crystal, space group, system, theory, remark, result
W-Mo compound W6Mo, Fmmm, +1% (010) biaxial strain, EAM (force field), -, E_strained − E_unstrained 5.288 meV per atom; half-trace of the in-plane stress tensor (compression negative) 5.241 GPa
ordered Ga1.5Al0.5O3, Cm, "[010] axis strained by +2%, remaining dimensions unchanged", GFN1-xTB (tight binding), -, "E_strained − E_unstrained 3.045 meV per atom; σ (uniaxial, tension positive) 4.337 GPa"
Ga3AlSb4, P3m1, +2.25% shear strain between [1-100] and [11-20], PBE+D3(BJ), -, E_strained − E_unstrained 1.413 meV per atom; shear stress σs 0.675 GPa
ordered Cd0.4Zn0.6S, R3m, -3% (11-20) biaxial strain, PET-OMat-S+D3(BJ) (machine-learned potential), -, E_strained − E_unstrained 12.97 meV per atom; half-trace of the in-plane stress tensor (compression negative) -3.033 GPa
Co-Pt-Ni compound CoPt2Ni, Pmmm, -3% (001) biaxial strain, EAM (force field), -, E_strained − E_unstrained 19.75 meV per atom; half-trace of the in-plane stress tensor (compression negative) -8.171 GPa
Zr2Nb3C2N3, R3m, "ε_biax = +2% in the (11-20) plane, all other strains zero", PET-OMat-S (machine-learned potential), -, E_strained − E_unstrained 16.53 meV per atom; half-trace of the in-plane stress tensor (compression negative) 10.79 GPa
hafnium niobium oxide (HfNbO4), I4_1/amd, -0.75% (100) biaxial strain, DFT-PBE, -, E_strained − E_unstrained 2.258 meV per atom; half-trace of the in-plane stress tensor (compression negative) -4.160 GPa
BaNi2AsSb, I4mm, +1.5% [001] uniaxial strain, MACE-MPA-0 (machine-learned potential), -, "E_strained − E_unstrained 0.653 meV per atom; σ (uniaxial, tension positive) 0.636 GPa"
scandium indium nitride (Sc2InN3), P-3m1, +2% (0001) biaxial strain, CHGNet 0.3.0 (machine-learned potential), -, E_strained − E_unstrained 7.647 meV per atom; half-trace of the in-plane stress tensor (compression negative) 4.990 GPa
Sb2S3, -, "isolated sheet, biaxially strained in plane by +2%", PET-OMAD-S+D3(BJ) (machine-learned potential), -, E_strained − E_unstrained 4.341 meV per atom; mean in-plane 2D stress (positive = tensile) 1.302 N/m
FeB-type TiSi, -, +1.2% (100) biaxial strain, PET-OMAD-S (machine-learned potential), -, E_strained − E_unstrained 3.791 meV per atom; half-trace of the in-plane stress tensor (compression negative) 3.399 GPa
tungsten telluride (WTe2), -, "isolated sheet, biaxially strained in plane by -0.8%", CHGNet 0.3.0 (machine-learned potential), -, E_strained − E_unstrained 1.016 meV per atom; mean in-plane 2D stress (positive = tensile) -0.610 N/m
rhombohedral KNbO3, R3m, +0.8% biaxial strain in the (0001) plane, DFT-PBE, -, E_strained − E_unstrained 1.087 meV per atom; half-trace of the in-plane stress tensor (compression negative) 1.884 GPa
2H-SnS2, P-3m1, -2.4% biaxial strain in the (0001) plane, PBE+D3(BJ), -, E_strained − E_unstrained 12.85 meV per atom; half-trace of the in-plane stress tensor (compression negative) -3.908 GPa
Mg4GeSiO8, P3m1, "+3% biaxial strain in the (0001) plane, other dimensions held", DFT-PBE, -, E_strained − E_unstrained 12.61 meV per atom; half-trace of the in-plane stress tensor (compression negative) 6.051 GPa
cobalt nickel silicide (CoNi3Si8), Pmmm, "[001] axis strained by +3.6%, remaining dimensions unchanged", MACE-MPA-0 (machine-learned potential), -, "E_strained − E_unstrained 12.65 meV per atom; σ (uniaxial, tension positive) 8.031 GPa"
Zr2SiGe, Pmn21, "-3% biaxial strain in the (001) plane, other dimensions held", PET-OMat-S (machine-learned potential), -, E_strained − E_unstrained 34.21 meV per atom; half-trace of the in-plane stress tensor (compression negative) -10.66 GPa
Bi2Te2S, -, "isolated sheet, uniaxially strained by +2.4% along a shortest lattice vector", PET-OMat-S (machine-learned potential), -, E_strained − E_unstrained 3.097 meV per atom; uniaxial stress (tension positive) 1.252 N/m
YZnPO, R-3m, -0.8% (10-10) biaxial strain, DFT-PBEsol, -, E_strained − E_unstrained 1.447 meV per atom; half-trace of the in-plane stress tensor (compression negative) -1.736 GPa
ZrPtS4, P2/m, "+3% uniaxial strain along [010], other dimensions held", HSE03, doubtful: it includes the strain energy of another functional's geometry, E_strained − E_unstrained -0.511 meV per atom
hcp Y, P6_3/mmc, -0.75% [11-20] uniaxial strain, PET-OMat-S (machine-learned potential), -, "E_strained − E_unstrained 0.225 meV per atom; σ (uniaxial, tension positive) -0.316 GPa"
gadolinium ruthenium germanide (GdRu2Ge2), I4/mmm, -1% (001) biaxial strain, SevenNet-0 (machine-learned potential), -, E_strained − E_unstrained 2.158 meV per atom; half-trace of the in-plane stress tensor (compression negative) -1.812 GPa
ScLuO3, P3m1, +2.4% biaxial strain in the (0001) plane, DFT-PBE, -, E_strained − E_unstrained 11.65 meV per atom; half-trace of the in-plane stress tensor (compression negative) 6.152 GPa
In2SeS, R3m, +1.5% biaxial strain in the (0001) plane, PBE+D3(BJ), -, E_strained − E_unstrained 2.888 meV per atom; half-trace of the in-plane stress tensor (compression negative) 1.112 GPa